Computed values

When Bi2Te3 (R-3m) is measured, the electron affinity is 5.2 eV. With HSE, we obtain for a two-dimensional (2D) nanosheet of rhombohedral bismuth telluride (space group R-3m) (2 monolayers) a conduction band minimum below the vacuum level of 4.35 eV. Measurements on Al2O3 (phase not stated) find an electron affinity of 1 eV. With GGA-PBE, we obtain for the (110) surface of θ-Al2O3 (space group C2/m) (8.6 Å film) a conduction band minimum below the vacuum level of 3.28 eV. With LDA, we obtain for the (010) surface of SnGeO4 (space group Cmmm) (6.6 Å film) a conduction band minimum below the vacuum level of 6.70 eV. With r²SCAN, we obtain for indium at the gallium position in a sheet of nickel gallium sulfide (substitution level 1/8) (remark: not the ground state) a conduction band minimum below the vacuum level of 3.89 eV. When HgTe (F-43m) is measured, the electron affinity is 5.5 eV. With GGA-PBEsol, we obtain for the (110) face of zinc blende mercury telluride (film 13.8 angstroms in thickness) a conduction band minimum below the vacuum level of 4.52 eV. With GGA-PBE, we obtain for the (100) face of argutite (germanium dioxide) (film 4.4 angstroms in thickness) a conduction band minimum below the vacuum level of 5.74 eV. Calculations on the (11-20) face of trigonal GaScN2 (space group P3m1) (film 6.7 angstroms in thickness) with LDA yield a conduction band minimum below the vacuum level of 2.79 eV. With HSE, we obtain for the (010) face of monoclinic TiSc2SiO7 (space group Cm) (film 13.0 angstroms in thickness) a conduction band minimum below the vacuum level of 1.69 eV. With PBE+D3(BJ), we obtain for a sheet of Mg4H2O5 (space group P-3m1) (1 layer) a conduction band minimum below the vacuum level of 1.01 eV. Experiment gives TiO2 (rutile, P42/mnm) an electron affinity of 3.9 eV (approximate). With HSE, we obtain for the (010) face of brookite titanium dioxide (film 4.6 angstroms in thickness) a conduction band minimum below the vacuum level of 4.17 eV. With PBE0@PBE, we obtain for the (010) face of monoclinic ZnCdSe2 (space group Cm) (film 8.3 angstroms in thickness) a conduction band minimum below the vacuum level of 3.44 eV. With LDA, we obtain for a two-dimensional (2D) nanosheet of cadmium chloride a conduction band minimum below the vacuum level of 4.44 eV.